Calculated properties

DFT (r2SCAN) gives HfNF [Fdd2] a min. optical phonon freq. (Γ point) of 103 cm^-1 and a frequency of the highest optical mode at q = 0 neglecting LO–TO splitting of 825 cm^-1.
DFT (r2SCAN) gives ScUO4 [P4/mmm] (remark: the magnetic order is undecided) a maximum local moment m_max of 0.94 Bohr magnetons, a net magnetization of 0.17 T, an absolute spin polarisation at the Fermi level of 100 % and an energy of the lowest non-ferromagnetic order relative to the ferromagnetic state of 1 meV per magnetic atom.
PBEsol gives HfO2: monoclinic HfO2 with 1 N and 1 Si added, and 1 O removed, in charge state +2, structure 9fcd82 an energy relative to the starting structure of -1.30 eV.
r2SCAN+rVV10 predicts that orthorhombic AlGeLiSe4 [No. 23] has a cell volume per atom of 25.3 A^3/atom.
vdW-DF3-opt2 gives rhombohedral BiBr2La2 [No. 166] a cell volume per atom of 35.0 A^3/atom.
r2SCAN gives BAs with 15% BP, doped with 10^19.25 cm⁻³ Be, grown at 900 °C with anion share 0.15 a base-10 logarithm of the hole concentration per cm³ of 19.25, an acceptor level measured from the valence-band edge of 0.0503 eV, a base-10 logarithm of the equilibrium solubility in cm⁻³ of 19.45 and a dopant supersaturation of -0.0930 eV.
DFT-PBE gives monoclinic CaLaN4Ta2 [No. 10] a calculated bandgap of 0.00 eV.
DFT (r2SCAN) gives the orthorhombic Ca2CdPd2(112) surface [No. 71] a surface formation energy of 0.81 J m⁻².
DFT (r2SCAN) gives tetragonal AlB2Mo2 [No. 127] a magnetization M of 0.00 μB/atom.
hybrid DFT (HSE06) predicts that orthorhombic BeCu2S4Si [No. 62] has a calculated bandgap of 2.74 eV.
r2SCAN+rVV10 gives the (102) surface of CsPt4P3 [P4/mmm] a surface formation energy of 0.63 J m⁻².
G0W0@r2SCAN predicts that tetragonal Li2O4PbZn [No. 121] has a calculated Eg^G₀W₀ of 2.63 eV.